formula; space group; method; cell volume per atom [Å3/atom]
tetragonal MgAl2Se4; I-4, no. 82; r2SCAN+rVV10; 25
Rb2NpO4; I4/mmm; r2SCAN+U; 19
Li3CoMn2O6; C2; r2SCAN+U; 9
orthorhombic ZnGa2GeN4; Pmn21, no. 31; DFT-r2SCAN; 11
orthorhombic MnMoTeO6; P21212, no. 18; r2SCAN+U+rVV10; 13
tetragonal Ta2CN; P4/mmm, no. 123; DFT-r2SCAN; 11
HgCdS2; P3m1; r2SCAN+rVV10; 25
orthorhombic Au2SiTeS2; Fmmm, no. 69; r2SCAN+rVV10; 31
triclinic In8(AsBrF5)(AsF6)7; P1, no. 1; DFT-r2SCAN; 16
triclinic Cu8Mg16PdIn7Se32; P1, no. 1; r2SCAN+rVV10; 25
monoclinic Cu2VO3(PO4); Cc, no. 9; r2SCAN+U+rVV10; 12
tetragonal MgZnS2; P-4m2, no. 115; DFT-r2SCAN; 21
LaSnO; P4/nmm; DFT-r2SCAN; 24
hexagonal KHgSb; P63/mmc, no. 194; DFT-r2SCAN; 35
SnSb12O20; I23; DFT-r2SCAN; 15
orthorhombic BaAu3In3; Pmmn, no. 59; r2SCAN+rVV10; 24
monoclinic Zn3Te2Se; Cc, no. 9; DFT-HSE06; 27
triclinic VS2Cl2; P-1, no. 2; r2SCAN+D4; 21
cubic Ca6HfO8; Fm-3m, no. 225; r2SCAN0; 14
monoclinic Sc5Zr4N10; C2/m, no. 12; DFT-r2SCAN; 12
tetragonal MgZr2Cu; P4/mmm, no. 123; DFT-r2SCAN; 20
orthorhombic TbVO3; -; r2SCAN+U; 11
TiTaCu2; P4/nmm; DFT-r2SCAN; 15
triclinic Li16Tl15Zn16PtS32; P1, no. 1; r2SCANh; 21